Calculated properties

Within HSE06, rock-salt BaTe (space group Fm-3m, No. 225) is found to have a phonon thermal conductivity in the direction of highest conductivity at 300 K from HSE06 Boltzmann transport calculations of 7.39 W m-1 K-1.
Within HSE06, TaZn2N3 (space group Cmc21, No. 36) is found to have a phonon thermal conductivity in the direction of highest conductivity at 300 K from HSE06 Boltzmann transport calculations of 24.10 W m-1 K-1 and a fraction of bulk lattice thermal conductivity retained at a grain size of 50 nm at 300 K (HSE06) of 37 %.
Within HSE06, ordered In1.5Ga0.5O3 (space group R-3, No. 148) is found to have a phonon thermal conductivity in the direction of highest conductivity at 300 K from HSE06 Boltzmann transport calculations of 11.61 W m-1 K-1.
Within HSE06, Zr2TiO6 (space group P42/mnm) is found to have a phonon thermal conductivity in the direction of highest conductivity at 300 K from HSE06 Boltzmann transport calculations of 4.56 W m-1 K-1.
ordered Sc0.25Ga0.75N (space group Cm, No. 8) (temperature: 300) was studied in HSE06, where its phonon thermal conductivity in the direction of highest conductivity at 300 K from HSE06 Boltzmann transport calculations equals 83.51 W m-1 K-1, its average lattice thermal conductivity without isotope scattering at 300 K from the Boltzmann transport equation using HSE06 equals 72.42 W m-1 K-1, its fractional four-phonon scattering rate Γ4/Γ_tot of heat-carrying phonons at 300 K from the HSE06 Boltzmann transport equation (BTE) equals 3.0 %, its mean free path above which phonons carry half of the heat at 300 K (Boltzmann transport, HSE06) equals 173.2 nm, its κ_lat (a axis, 300 K, HSE06 BTE) equals 63.97 W m-1 K-1 and its κ_lat along the b axis at 300 K from the phonon Boltzmann equation in HSE06 equals 83.51 W m-1 K-1.
Ba4ZrO6 (space group R-3c) was studied in HSE06, where its phonon thermal conductivity in the direction of highest conductivity at 300 K from HSE06 Boltzmann transport calculations equals 2.38 W m-1 K-1.
Al2Ca3As4 (space group C2/c, No. 15) (temperature: 300) was studied in HSE06, where its phonon thermal conductivity in the direction of highest conductivity at 300 K from HSE06 Boltzmann transport calculations equals 2.20 W m-1 K-1, its average lattice thermal conductivity without isotope scattering at 300 K from the Boltzmann transport equation using HSE06 equals 1.96 W m-1 K-1, its fractional four-phonon scattering rate Γ4/Γ_tot of heat-carrying phonons at 300 K from the HSE06 Boltzmann transport equation (BTE) equals 20.2 %, its mean free path above which phonons carry half of the heat at 300 K (Boltzmann transport, HSE06) equals 18.2 nm, its κ_lat (a axis, 300 K, HSE06 BTE) equals 1.93 W m-1 K-1 and its κ_lat along the b axis at 300 K from the phonon Boltzmann equation in HSE06 equals 2.20 W m-1 K-1.
Within HSE06, AuLaO2 (space group R-3m, No. 166) is found to have a phonon thermal conductivity in the direction of highest conductivity at 300 K from HSE06 Boltzmann transport calculations of 11.58 W m-1 K-1.